Simulation summary

formula; symmetry; functional; E_mix (ref. SnSe and GeSe, both Pnma) [meV/atom]; harmonic mean of the directional hole effective masses [m₀]
monoclinic ordered Sn0.125Ge0.875Se; Cm, No. 8; rev-vdW-DF2; 3.820; 0.379
monoclinic ordered Sn0.375Ge0.625Se; Cm, No. 8; rev-vdW-DF2; 7.066; 0.401